Simulation summary

Compound & System & Functional & Remark & Thermochemical threshold E$_{th}$(0 K) [eV] \\
\hline
the gas-phase dissociative electron attachment e⁻ + WO(OH) → WO + OH⁻ & - & CCSD(T)//ωB97X-D3(BJ) & not checked against measurements; a ground state's spin is unsure & 2.95 \\
gas-phase dissociative electron attachment e⁻ + AlH(NHtBu) → AlH⁻ + NHtBu & - & B2GP-PLYP-D3(BJ)//ωB97X-D3(BJ) & not checked against measurements & 2.75 \\
gas-phase dissociative ionization e⁻ + TiCl3(StBu) → TiCl2(StBu) + Cl⁺ + 2 e⁻ & - & PBE0-D3(BJ)//ωB97X-D3(BJ) & not checked against measurements & 16.86 \\
the gas-phase dissociative electron attachment e⁻ + SiH2(NMe2) → SiH(NMe2) + H⁻ & - & r2SCAN-D4//ωB97X-D3(BJ) & not checked against measurements & 1.67 \\
the gas-phase dissociative electron attachment e⁻ + nBu → C2H5⁻ + C2H4 & parent molecule: butyl radical & PBE0-D3(BJ)//ωB97X-D3(BJ) & not checked against measurements & 1.47 \\
gas-phase dissociative electron attachment e⁻ + ZrCl3(SMe) → ZrCl2(SMe)⁻ (rearranged) + Cl & - & CCSD(T)//ωB97X-D3(BJ) & not checked against measurements; a ground state's spin is unsure & 3.69 \\
gas-phase ion-pair formation e⁻ + n-C5H12 → CH3CHCH2CH2CH3⁺ + H⁻ + e⁻ & parent molecule: pentane & ωB97M-V//ωB97X-D3(BJ) & not checked against measurements & 10.36 \\
gas-phase ion-pair formation e⁻ + SiMe2(OSiMe3) → SiMe2⁺ + OSiMe3⁻ + e⁻ & - & r2SCAN-D4//ωB97X-D3(BJ) & not checked against measurements & 9.38 \\
dissociative ionization of gaseous InH(OH$_2$) by electron impact to give InH + H$_2$O⁺ + 2 e⁻ & - & B2GP-PLYP-D3(BJ)//ωB97X-D3(BJ) & not checked against measurements & 12.74 \\
the gas-phase dissociative electron attachment e⁻ + Ir(C5Me5)(cod) → Ir(C5Me5)⁻ + cod & cod: 1,5-cyclooctadiene & ωB97M-V//ωB97X-D3(BJ) & not checked against measurements & 4.31 \\
the gas-phase dissociative electron attachment e⁻ + AlH2 → AlH⁻ + H & - & B2GP-PLYP-D3(BJ)//ωB97X-D3(BJ) & not checked against measurements & 1.93 \\
gas-phase ion-pair formation e⁻ + AlMe2(dmae) → AlMe(dmae)⁺ + CH3⁻ + e⁻ & dmae: 2-dimethylaminoethoxo & PBE0-D3(BJ)//ωB97X-D3(BJ) & not checked against measurements & 8.56 \\
the gas-phase dissociative electron attachment e⁻ + TaEtCl2 → TaEtCl⁻ + Cl & - & ωB97M-V//ωB97X-D3(BJ) & not checked against measurements; a ground state's spin is unsure & 3.90 \\
dissociative electron attachment to gas-phase HfFCl$_3$ yielding Cl⁻ and HfFCl$_2$ & - & r2SCAN-D4//ωB97X-D3(BJ) & not checked against measurements & 1.69 \\
dissociative electron ionisation of an isolated GaCl(NH$_2$) molecule into Ga(NH$_2$)⁺, atomic chlorine and 2 outgoing electrons & - & B2GP-PLYP-D3(BJ)//ωB97X-D3(BJ) & not checked against measurements & 10.94 \\
gas-phase dissociative ionization e⁻ + AlMe(PH3) → Al(PH3)⁺ + CH3 + 2 e⁻ & - & B2GP-PLYP-D3(BJ)//ωB97X-D3(BJ) & not checked against measurements & 8.09 \\